crystal & case & functional & remark & energy relative to AbC AcA stacking [meV per unit cell] & interlayer distance between facing atomic planes [Å] & potential step (top vacuum minus bottom vacuum) [mV] \\
\hline
an antiparallel bilayer of H-WTe2 on ZrS2 midway between AbC AcA and AbC BaB stacking & sites lettered from the bottom, anions in capitals, strained to a common lattice & LDA & not checked against measurements; rough, as the gap is nearly or fully closed & 42.52 & 3.150 & 606.4 \\